Computed values

With HSE06, we obtain for Pb2SiGeC2 (space group P3m1, no. 156) (remark: doubtful: the cell and its end members may not have kept one structure) a Pb2SiGe3–Pb2SiC3 mixing energy (P3m1 endmembers as reference) of -56.98 meV per atom.

With HISS, we obtain for MgCsSbBr6 (space group P312, no. 149) (remark: without LO-TO splitting) a top zone-centre optical mode of 248 1/cm.

With PET-OMAD-S (machine-learned potential), we obtain for Pd3ScAl2 (space group P4/mmm, no. 123) a formation energy per atom of -0.90 eV atom⁻¹.

Calculations on GaFe3Si2 (space group P6/mmm, no. 191) with HSE06 yield an atomic volume of 14.1 Å^3/atom.

With r2SCAN+SOC, we obtain for InGeSbI6 (space group P312, no. 149) a conduction-band effective mass of 0.46 m_e.

With r²SCAN, we obtain for ZnPt4La (space group Cmmm, no. 65) an atomic volume of 18.3 Å^3/atom.

Calculations on δ-Al3Pd2 with LDA yield a softest optical mode frequency at q = 0 (negative if unstable) of 150.2 1/cm.

Calculations on MoWTaTi (space group Pmmm, no. 47) with LDA yield an electronic density of states near the Fermi level (within about 0.2 eV) of 1.274 states/eV per atom and an average Fermi velocity of 4.678 10⁵ m/s.